Computed values

When Cs2BiH [Pnma] (shells: Bi 6p) is calculated with PBEsol-1/2 on Bi 6p, the PBEsol-1/2 lowest direct bandgap relative to the fundamental bandgap (Bi 6p corrected) is 0.00 eV.